Simulation summary

According to r²SCAN+rVV10, the reaction In(CH3)3(g) → In(CH3)2* + CH3* (dissociative adsorption; In(CH3)2 goes to the N atom and CH3 to the Al atom) at two top atoms that surface each other across a trough (bare Al and bare N) on clean AlN (10-10) (lateral cell area of 1.23 nm²) (remark: not checked against measurements) has an energy of adsorption before reaction, with negative values for bound states of -2.35 eV and a reaction energy relative to the separated reactants of -2.55 eV.
At the HSE06-D3(BJ)//r²SCAN+rVV10 level, the reaction GeH4(g) → GeH3* + H* (dissociative adsorption) at the two atoms of one dimer (bare Si and bare Si) on clean Si(001)-(2×1) with one C atom in the nearest equivalent top-layer site not bonded to the reaction site (lateral cell area of 2.36 nm²) (remark: not checked against measurements) shows an energy of adsorption before reaction, with negative values for bound states of -0.50 eV and a reaction energy relative to the separated reactants of -2.48 eV.
At the ωB97M-V//r²SCAN+rVV10 with a CCSD(T) cluster correction level, the reaction O-SiH(NMe2)2* + H2O2 → O-Si(NMe2)2(OH)* + H2O (oxidant's insertion; following O-H* + SiH(NMe2)3 → O-SiH(NMe2)2* + HNMe2; the grafted Si is bonded to one O of the surface) on silanol-terminated SiO₂(101) in the α-cristobalite structure, α_OH = 4.9 OH/nm² (single silanols only) (lateral cell area of 1.63 nm²) (remark: not checked against measurements) shows an energy of adsorption before reaction, with negative values for bound states of -0.74 eV, an E_rxn (separated products vs. separated reactants) of -4.77 eV, a pre-desorption reaction energy, from separated reactants to adsorbed products of -5.44 eV and an E_des (product) of 0.67 eV.
According to rev-vdW-DF2//r²SCAN+rVV10, the reaction SiH2Cl2(g) → SiH2Cl* + Cl* (dissociative adsorption) at the two atoms of one dimer (bare Ge and bare Ge) on Cl-terminated Ge(001)-(2×1) except at the reaction site (lateral cell area of 2.56 nm²) (remark: not checked against measurements) has an energy of adsorption before reaction, with negative values for bound states of -0.67 eV and a reaction energy relative to the separated reactants of -1.06 eV.
At the rev-vdW-DF2//r²SCAN+rVV10 level, the etch step (*Si)(*SiH)2SiH + HCl(g) → (*Si)(*SiH)SiHCl + *SiH2 (HCl breaking the Si-Si chain bond) on Si(110) surface with each topmost Si atom bonded to one H atom (1.25 nm² slab model) (remark: not checked against measurements) shows an energy change on adsorption of the intact reactant (negative if bound) of -0.15 eV and a reaction energy from separated reactants to product of 0.13 eV.
At the ωB97M-V//r²SCAN+rVV10 level, the reaction O-H* + MoO2Cl2 → O-MoO2Cl* + HCl (first ligand exchange) on hydroxylated bixbyite In2O3(111), with 3.4 bridging OH per nm² (1.78 nm² cell) (remark: not checked against measurements; a more strongly bound state lies off this path) shows an energy of adsorption before reaction, with negative values for bound states of -1.92 eV.
According to r²SCAN+rVV10, the reaction SiCl4(g) → SiCl3* + Cl* (dissociative adsorption) at neighbouring atoms of two dimers in one row (bare Ge and bare Ge) on otherwise H-covered Si(001)-2×1 (2.36 nm² cell) (remark: not checked against measurements) has an energy of adsorption before reaction, with negative values for bound states of -0.35 eV and a reaction energy relative to the separated reactants of -1.97 eV.
According to r²SCAN+rVV10, the reaction N-WCl4* + NH3 → N-WCl3(NH2)* + HCl (co-reactant's ligand exchange; following N-H* + WCl5 → N-WCl4* + HCl; the grafted W is bonded to one N of the surface; one surface proton has also moved) on β-Si3N4(0001) with 6.0 NH2 and 6.0 NH per nm² (1.50 nm² cell) (remark: not checked against measurements) has an energy of adsorption before reaction, with negative values for bound states of -0.99 eV, an E_rxn (separated products vs. separated reactants) of 0.74 eV, an energy of the separated products relative to the separated reactants, at the best site found of 0.59 eV, a pre-desorption reaction energy, from separated reactants to adsorbed products of 0.07 eV and an E_des (product) of 0.67 eV.
At the r²SCAN+rVV10 level, the etch step CCl4(g) → CCl2 (on 1 O) + 2 Cl (each on 1 Ti) (CCl4 breaking its C-Cl bond) on bare rutile TiO2(110) (1.15 nm² cell) (remark: not checked against measurements; sensitive to the slab's thickness) shows an energy of adsorption before the reaction step (negative if bound) of -0.73 eV and a reaction energy from the separated reactants to the product of -2.73 eV.
According to rev-vdW-DF2//r²SCAN+rVV10, the etch step (*C)3CH + H2O(g) → (*C)3C(OH) + H2(g) (H2O replacing H) on diamond(111), with one H on each top C atom (A = 0.88 nm² per surface cell) (remark: not checked against measurements) has an energy of adsorption before the reaction step (negative if bound) of -0.10 eV, a reaction energy at infinite separation of both reactants and products of 0.81 eV, an energy of the adsorbed product state with respect to the separated reactants of 0.75 eV and a reaction energy of the product desorption step of 0.06 eV.
At the r²SCAN+rVV10 level, the reaction O-GaEt2* + H2O → O-GaEt(OH)* + C2H6 (co-reactant's ligand exchange; following O-H* + GaEt3 → O-GaEt2* + C2H6; the grafted Ga is bonded to two O of the surface) on amorphous InGaZnO4 with 6.9 OH per nm² (1.16 nm² cell) (remark: not checked against measurements; one patch of a glass that a learned potential made; other bonds change too) shows an energy of adsorption before reaction, with negative values for bound states of -0.89 eV.
According to ωB97M-V//r²SCAN+rVV10, the reaction O-GaMe2* + O3 → O-GaMe(OOOMe)* (oxidant's insertion; following O-H* + GaMe3 → O-GaMe2* + CH4; the grafted Ga is bonded to one O and one OH of the surface) on hydroxylated β-Ga₂O₃ substrate, (010) face, OH site density 5.8 nm^-2 (terminal) and 5.8 nm^-2 (bridging) (lateral cell area of 1.37 nm²) (remark: not checked against measurements; an electron probably moves on adsorption; the surface has already gained unpaired spins) has an energy of adsorption before reaction, with negative values for bound states of -0.45 eV.
At the r²SCAN+rVV10 level, the reaction N-H* + SiMe3(NMe2) → N-SiMe3* + HNMe2 (first ligand exchange) on GaN(10-10) surface with every top-layer Ga capped by one NH₂ and every top-layer N capped by one H (lateral cell area of 0.99 nm²) (remark: not checked against measurements) shows an energy of adsorption before reaction, with negative values for bound states of -0.62 eV, an E_rxn (separated products vs. separated reactants) of -0.26 eV, a pre-desorption reaction energy, from separated reactants to adsorbed products of -0.68 eV and an E_des (product) of 0.42 eV.
At the r²SCAN+rVV10 level, the reaction SiH2Cl2(g) → SiH2Cl* + Cl* (dissociative adsorption) at the two atoms of one dimer (bare Si and bare Si) on otherwise H-covered Si(001)-2×1, with one As atom in the nearest like top site that isn't bonded to the site (no H on As, 2.36 nm² cell) (remark: not checked against measurements) shows an energy of adsorption before reaction, with negative values for bound states of -0.41 eV and a reaction energy relative to the separated reactants of -2.42 eV.
At the rev-vdW-DF2//r²SCAN+rVV10 level, the ligand transfer F* + SiCl4 → Cl* + SiFCl3, which hands Cl to the added Al atom (originally bonded to 5 F) on α-AlF₃ (01-12) surface with one additional AlF₃ unit on it (A = 1.92 nm² per surface cell) (remark: not checked against measurements) shows an energy of adsorption before the reaction step (negative if bound) of -0.53 eV, an energy of the adsorbed product state with respect to the separated reactants of -0.34 eV and a reaction energy from the separated reactants to the separated products, in the surface's lowest form found of -0.16 eV.
At the HSE06-D3(BJ)//r²SCAN+rVV10 level, the etch step (*NH)2(*O)Si(OH) + HF(g) → (*NH)2(*O)SiF + H2O(g) (HF replacing OH) on amorphous Si2N2O with 1.7 NH2, 3.4 OH and 3.4 NH per nm² (at the Si that starts bonded to O at 1.62, O at 1.66, N at 1.70 and N at 1.73 Å, whose 1.62 Å bond breaks, 1.18 nm² cell) (remark: not checked against measurements; one patch of a glass that a learned potential made; one site of one small amorphous model; the surface is metastable, as it has a lower form) shows an energy change on adsorption of the intact reactant (negative if bound) of -0.58 eV.